r²SCAN+rVV10 predicts that hexafluoroacetylacetone (enol) adsorbed on a free monolayer of WSe2 (coverage 0.66 per nm², intact) has a closest-contact distance between adsorbate C and surface Se atoms not bonded to each other of 3.42 Å and a largest adsorption-induced change in C-F bond length of 0.019 Å.